Calculated properties

Task: estimate the rev-vdW-DF2 result for Ti(N(CH3)2)Cl2 adsorbed on Si-terminated C49-TiSi2(021) (axes a < c < b).
Answer: net Bader charge of the adsorbate -0.17 e, ΔWF on adsorption, 1.36 nm² per adsorbate -0.26 eV and highest unscaled harmonic adsorbate frequency ω<sub>max</sub> 3032 1/cm

Task: estimate the DFT-PBEsol result for randomly placed Zr atoms on W sites in W (Im-3m) (6.0 per 100 lattice sites).
Answer: r.m.s. atomic displacement √⟨u²⟩ relative to the lattice sites 0.03 Å and largest principal strain against the perfect crystal at equal volume, in any cell, uncertain by up to 2 points 0.1 %

Q: What does DFT-HSE06 give for migration of the Ta interstitial in cubic BN (path: the lowest for long-range travel, charge +2) (remark: not checked against measurements)?
A: The lowest principal component of the activation elastic dipole tensor, transition state minus the orientation average of the ground state (positive if the crystal expands) is -27.5 eV, the middle principal value of the elastic dipole difference between the transition state and the orientational average of the ground state, positive for expansion is 14.4 eV and the highest principal value of the activation elastic dipole tensor (saddle point minus orientation-averaged ground state, positive for expansion) is 19.7 eV.

Q: What does harmonic transition-state theory on rev-vdW-DF2 give for the reaction Al(N(CH3)2)Cl* → Al(N(CH3)2)* + Cl* on Al/Cu-terminated θ-CuAl2(101) (remark: this method missed its lab check on barriers)?
A: The log₁₀ of the forward rate constant k<sub>f</sub> (s⁻¹) at 200 °C is 4.7, the log₁₀ of the forward rate constant k<sub>f</sub> (s⁻¹) at 300 °C is 6.2, the log₁₀ of the forward rate constant k<sub>f</sub> (s⁻¹) at 400 °C is 7.1 and the common logarithm of the rate constant of the back reaction in s⁻¹ per site, at 300 °C and unit coverages is 8.2.

Q: What does r²SCAN ΔSCF on r²SCAN+rVV10 geometries give for a surface Cu atom (bonded to 8 Cu, and to Cl of the adsorbate; 0.1 Å above the adsorbate-free surface's top heavy atom; one of 5 alike) beside reacted SiH2Cl2 (split into ClH2Si (on Cu) and Cl (on Cu)) on clean (100) surface of copper (coverage 0.99 per nm²) (remark: its lab check passed, but had no case like this; other products may be lower)?
A: The Cu 2p3/2 BE (vs. E<sub>F</sub>, one-point calibration to experiment) is 932.54 eV, the ΔBE(Cu 2p3/2) vs. the substrate peak is -0.26 eV, the Cu 2p3/2 BE shift from the substrate line (initial-state part only) is -0.59 eV and the Cu 2p3/2 XPS shift due to final-state effects, measured from the substrate's own peak is 0.33 eV.

Q: What does r²SCAN-D4/SMD//B3LYP-D4 give for Ge-Ge oxidation in Ge(SiH<sub>3</sub>)<sub>2</sub>(OH)-GeH<sub>3</sub> (SiGe model cluster) by H<sub>2</sub>O<sub>2</sub>(aq) (3 further explicit waters, etchant at 1 mol/L, one-step oxidation) (remark: this method missed its lab check; another saddle is lower in this method; ωB97M-V's barriers for Ge and SiGe are far above those from measured etch rates)?
A: The ΔG‡(25 °C, largest rise from reactants or any earlier minimum) is 112.9 kJ/mol and the log10(k<sub>Eyring</sub>/s⁻¹) per bond at 25 °C with 1 mol/L etchant is -7.0.

Q: What does PBE0-D3(BJ)//ωB97X-D3(BJ) give for gaseous Zr(OMe)3(OSiMe3) (name: trimethoxo(trimethylsiloxo)zirconium) (remark: not checked against measurements; the ion is at best metastable)?
A: The adiabatic electron affinity (EA_a) is -0.35 eV and the E(neutral) − E(anion) at the anion's equilibrium geometry is 1.00 eV.

Q: What does DFT-r2SCAN give for Nb impurity in Al<sub>3</sub>Ni<sub>2</sub> (P-3m1, No. 164) (rich limits set by the pure elements or spontaneous vacancies, ignoring other compounds) (remark: this method missed its lab check; may not be converged with the cell's size; this route is in doubt)?
A: The activation energy for Ni-vacancy-mediated diffusion at equilibrium under Ni-rich conditions, referenced to the most stable site is 6.35 eV and the equilibrium activation energy Q for diffusion via Ni vacancies in the Al-rich limit, measured from its lowest-energy site is 2.09 eV.

Task: estimate the DD-PBE0 on HSE06 geometries result for substitutional Fe on the Mg site in periclase (MgO) (charge +2, spin 2, about D4h symmetry, nucleus: Mg with 6 O at 2.05 to 2.16 Å, 3.01 Å from the atom with the most spin, mean of 8 alike) (remark: the isotropic part lacks core polarization).
Answer: isotropic part of the ²⁵Mg hyperfine tensor -0.15 MHz and axial component b of the ²⁵Mg hyperfine tensor (A<sub>∥</sub> = A<sub>iso</sub> + 2b) -0.18 MHz

Task: estimate the HSE06 ΔSCF on r²SCAN+rVV10 geometries result for a Si atom (bonded to 2 H and 2 I, and to 2 O of the surface) of intact adsorbed SiH2I2 on hydroxylated (-111) face of monoclinic-phase ZrO<sub>2</sub> bearing 4.5 bridging OH groups per square nanometer (coverage 0.75 per nm²) (remark: its lab check passed, but had no case like this; at best metastable, as a reacted form is lower; a bond of the surface opens).
Answer: BE(Si 2p3/2) relative to E<sub>vac</sub> of the surface prior to adsorption (single-line experimental calibration) 106.10 eV

Task: estimate the HSE06 on r²SCAN geometries result for a Ga atom (neighbours O at 1.79, 1.79, 1.88 and 1.95 Å; nearest metal Ga at 2.62 Å; 2.44 Å from the defect) at an O vacancy (charge +2; the missing O was bonded to 2 Ga and 1 Zn; nearest metals Zn at 2.1 Å, Ga at 2.4 Å, Ga at 2.6 Å, Ga at 2.9 Å and Ga at 3.2 Å) in amorphous gallium-zinc oxide (5:1 Ga:Zn) (remark: such values missed their lab check; a learned potential made the glass).
Answer: quadrupole interaction constant C_Q of the ⁷¹Ga nucleus 32.3 MHz and electric-field-gradient (EFG) asymmetry η 0.51

Q: What does r²SCAN ΔSCF on r²SCAN+rVV10 geometries give for an F atom (bonded to 2 Ga of the surface) of reacted ClF3 (split into Cl (on As), F (on As) and 2 × F (on Ga)) on bare GaAs (110) substrate (coverage 0.74 per nm²) (remark: not checked against measurements; other products may be lower)?
A: The F 1s binding energy shift with respect to the mean F bonded to Cl in the free ClF<sub>3</sub> molecule (3 atoms) is -3.37 eV, the initial-state effect on the fluorine 1s binding-energy shift with respect to F bound to Cl in gas-phase ClF<sub>3</sub>, an average over 3 such atoms is -1.19 eV and the ΔE<sub>FS</sub>(F 1s) relative to the mean over 3 F atoms bonded to Cl in gaseous ClF<sub>3</sub> is -2.18 eV.

Q: What does HSE06 ΔSCF on r²SCAN+rVV10 geometries give for an O atom (in a molecule with no bond to the surface; bonded to C; one of 6 alike) of intact adsorbed Mo(CO)6 on amorphous HfO<sub>2</sub> with 6.7 OH groups/nm² (coverage 0.84 per nm²) (remark: its lab check passed, but had no case like this; one small patch, and a learned potential made the glass)?
A: The BE(O 1s) relative to E<sub>vac</sub> of the surface prior to adsorption (single-line experimental calibration) is 538.80 eV and the ΔBE(O 1s) vs. the substrate peak is 4.45 eV.

Task: estimate the HSE06-D3(BJ)//r²SCAN+rVV10 with a CCSD(T) cluster correction result for the etch step (*O)3Si(NH2) + HCl(g) → (*O)3SiCl + NH3(g) (HCl replacing NH2) on α-cristobalite SiO<sub>2</sub>(101) with 4.9 NH<sub>2</sub> per nm² (1.63 nm² cell) (remark: r2SCAN+rVV10 missed its lab check on barriers; a higher saddle may lie on the way; a lower path may exist; a proton is already shared or passed in the adsorbed state; the saddle covers only a later part of the step; the surface is metastable, as it has a lower form).
Answer: reaction barrier measured from the adsorbed initial state 1.13 eV

Q: What does transition-state theory on HSE06//r²SCAN+rVV10 with r²SCAN+rVV10's prefactor give for one Sn atom adsorbed on clean p(2×2)-reconstructed Si(100) with asymmetric dimers (remark: the same calculation in r2SCAN+rVV10 missed its lab check on barriers; probably depends on the cell's size; assumes that the spin changes freely along the path)?
A: The hopping rate per path in the second easiest direction at 25 °C is 15000 s⁻¹, the hopping rate per path in the second easiest direction at 100 °C is 750000 s⁻¹, the hopping rate per path in the second easiest direction at 250 °C is 6.5e+07 s⁻¹ and the hopping rate per path in the second easiest direction at 400 °C is 7.6e+08 s⁻¹.

Task: estimate the DFT-r2SCAN result for tetragonal (P42/nmc) ZrO2 with Sc on 6.25% of the cation sites and Cl on 3.12% of the anion sites (stress-free, one quasi-random Zr30Sc2O62Cl2 cell) (remark: not checked against measurements; the tetragonal cell is distorted, and is tetragonal only on average).
Answer: mean high-frequency relative permittivity 5.01